{"compound": "Si", "space_group": "Fd-3m", "system": "interstitial Mg at the Frank partial of interstitial type, Burgers vector 1/3⟨111⟩, line along ⟨110⟩, fault plane (111), core structure: 5/7 ring, with every atom fourfold, one defect per 15.4 Å of line", "method": "HSE06 on r2SCAN geometries", "remark": "not checked against measurements", "most stable charge state at the dislocation core with the Fermi level at mid-gap [e]": 0.00, "lowest-formation-energy charge state in the bulk crystal, EF at midgap [e]": 2, "core-site defect level (+2/0) above bulk Ev [eV]": 0.56, "(+2/+1) transition level above the bulk valence band maximum for the defect in bulk material [eV]": 0.92}
{"compound": "the intermediate in the aqueous oxidation of the Si-Si bond of SiH2(SiH3)-SiH3 (a cluster model of silicon) by H2O2 with F⁻", "system": "3 further explicit waters, etchant at 1 mol/L, its parts already together, multistep oxidation; at this point: with the bond whole", "method": "B3LYP-D4/C-PCM", "length of the Si–Si bond to the leaving group [Å]": 2.364}
{"compound": "amorphous SiO2 with 4.1 OH per nm²", "system": "reaction O-H* + O-AlCl2* → (O)2AlCl* + HCl (later ligand exchange; following O-H* + AlCl3 → O-AlCl2* + HCl; the grafted Al is bonded to one O and one OH of the surface), 1.45 nm² cell", "method": "RPBE//r2SCAN+rVV10", "remark": "not checked against measurements; one patch of a glass that a learned potential made; other bonds change too", "overall reaction energy, products separated [eV]": 1.41, "reaction energy to the adsorbed products, before desorption [eV]": 0.93, "desorption energy of the gaseous product [eV]": 0.48}
{"compound": "two-atom system of uncharged F and Y in free space", "system": "lowest state found, impact parameter b = 0, vs. Ecm", "method": "scalar-relativistic PBE0", "remark": "not checked against measurements", "classical turning point at 1000 eV [Å]": 0.4466, "classical turning point at 3000 eV [Å]": 0.2917}
{"compound": "the gas-phase reaction BH2N(C(CH3)(NCH(CH3)2))(CH(CH3)2) → BH2N(C(CH3)(NCH(CH3)2))(CHCH3) + CH3", "method": "RPBE//PBE0-D3(BJ)", "remark": "not checked against measurements", "heat of reaction, ΔH, at 298 K [kJ mol⁻¹]": 262.1}
{"compound": "atomic O adsorbed on Co(0001), with a full layer of H in fcc hollows", "system": "coverage 1.19 per nm²", "method": "rev-vdW-DF2", "remark": "at best metastable, as a reacted form is lower in r2SCAN+rVV10; a bond of the surface opens", "length of the shortest adsorbate-to-surface O-Co bond [Å]": 1.82}
{"compound": "gas-phase reaction AlMe3(PMe3) → AlMe3 + PMe3", "method": "PBE0-D3(BJ)", "Al-P bond length to the leaving ligand in the reactant [Å]": 2.485, "Wiberg-Mayer bond order to the leaving group (total)": 0.56, "relaxed stretching force constant of the bond being broken [N/m]": 76, "Bader charge of the leaving ligand in the reactant [e]": 0.04, "electronic dissociation energy to unrelaxed fragments [kJ mol⁻¹]": 130}
{"compound": "electron-impact fragmentation of Si(NH2)2 gas into the positive ion Si(NH2)⁺ and the negative ion NH2⁻", "method": "B2GP-PLYP-D3(BJ)//ωB97X-D3(BJ)", "remark": "not checked against measurements", "thermodynamic energy threshold E_thr at 0 K [eV]": 10.36}